1. ordered AlAs0.125P0.125Sb0.75 in No. 38: r²SCAN (remark: doubtful) harmonic average of the effective mass of holes over crystal directions 0.338 m₀
2. YScGa4N6 in No. 8, -1.2% biaxial strain in the (001) plane: rev-vdW-DF2 (remark: doubtful) harmonic average of the effective mass of holes over crystal directions 1.401 m₀
3. α-Si3N4 in P31c, +3% biaxial strain in the (11-20) plane: GGA-PBEsol harmonic average of the effective mass of holes over crystal directions 1.519 m₀, E_strain 26.12 meV/atom, average in-plane stress (tensile positive) 12.99 GPa
4. spinel magnesium chromite: SCAN (remark: not the ground state) harmonic average of the effective mass of holes over crystal directions 2.626 m₀, highest spin moment of any atom 2.863 μB; vs lab value: ordered moment = 2.63 μB (for Cr, 4.2 K)
5. Cd3SeTe2 in Imm2: LDA harmonic average of the effective mass of holes over crystal directions 0.128 m₀
6. ordered In0.5Ga0.5P in No. 156, -2.25% biaxial strain in the (10-10) plane: GGA-PBE harmonic average of the effective mass of holes over crystal directions 0.182 m₀, E_strain 10.83 meV/atom, average in-plane stress (tensile positive) -3.279 GPa
7. perovskite yttrium orthochromite, +2% biaxial strain in the (100) plane: GGA-PBE (remark: not the ground state) harmonic average of the effective mass of holes over crystal directions 2.559 m₀, highest spin moment of any atom 2.771 μB, E_strain 7.388 meV/atom, average in-plane stress (tensile positive) 5.388 GPa; vs lab value: unstrained YCrO3 (orthorhombic perovskite, Pnma): ordered moment = 3 μB (for Cr, neutron diffraction)
8. ordered PbZr0.5Hf0.5Se3 in No. 8: GGA-PBE harmonic average of the effective mass of holes over crystal directions 0.455 m₀
9. MgCdZn2Te4 in Cm: LDA harmonic average of the effective mass of holes over crystal directions 0.181 m₀
10. Pb2ZrTiO6 in Pmm2: SCAN (remark: doubtful) harmonic average of the effective mass of holes over crystal directions 0.542 m₀
11. ordered Mg0.5Cd0.25Zn0.25O in No. 156: LDA harmonic average of the effective mass of holes over crystal directions 0.932 m₀, G_VRH 34.68 GPa, modulus of elasticity (Hill average) 95.30 GPa, elastic constant C11 171.5 GPa, elastic constant C12 101.6 GPa
12. YScGaN3 in No. 156: r²SCAN harmonic average of the effective mass of holes over crystal directions 0.680 m₀
13. KNaPt4Se3S3 in Cm, -1.6% biaxial strain in the (001) plane: GGA-PBE (remark: doubtful) harmonic average of the effective mass of holes over crystal directions 1.457 m₀
14. InAgZr2O6 in No. 121: revTPSS harmonic average of the effective mass of holes over crystal directions 2.268 m₀
15. Mg5ZnO6 in No. 12, +1.2% biaxial strain in the (001) plane: GGA-PBEsol (remark: doubtful) harmonic average of the effective mass of holes over crystal directions 2.101 m₀
16. Hf2GeO6 in No. 164: GGA-PBEsol harmonic average of the effective mass of holes over crystal directions 0.952 m₀
17. Ruddlesden–Popper Li2SrNb2O7 in No. 139: vdW-DF-C09 harmonic average of the effective mass of holes over crystal directions 1.579 m₀
18. AlB3N4 in No. 44, at 4.5 GPa: GFN1-xTB (tight binding) (remark: doubtful) harmonic average of the effective mass of holes over crystal directions 1.303 m₀
19. Mg3Cd3SeTe5 in No. 156, +2.4% biaxial strain in the (10-10) plane: r²SCAN harmonic average of the effective mass of holes over crystal directions 0.363 m₀, E_strain 6.962 meV/atom, average in-plane stress (tensile positive) 1.443 GPa
20. In3Al2GaSe4Te2, sheet: PBE+D4 harmonic average of the effective mass of holes over crystal directions 0.270 m₀
21. W3MoS2Se6 in P3m1: GFN1-xTB (tight binding) harmonic average of the effective mass of holes over crystal directions 0.936 m₀
22. ordered PbS0.25Se0.75 in No. 25: GGA-PBE (remark: doubtful) harmonic average of the effective mass of holes over crystal directions 0.122 m₀
23. ScIn3O6 in R3, on the lattice of In3GaO6: PBE+U (remark: doubtful) harmonic average of the effective mass of holes over crystal directions 1.853 m₀
24. ScInN2 in P-4m2: SCAN harmonic average of the effective mass of holes over crystal directions 1.112 m₀